We ran r2SCAN with spin-orbit coupling on CuITeZn in P3m1 and found that its share of the conduction edge's spins on one axis in r2SCAN is 50 %, its spin splitting at the conduction edge in r2SCAN is 5 meV, its spin splitting at the valence edge in r2SCAN is 0.000 meV, its split-off energy of the valence edge in r2SCAN is 0.373 eV and its linear coefficient of the conduction edge's spin splitting in r2SCAN is 0.35 eV Å.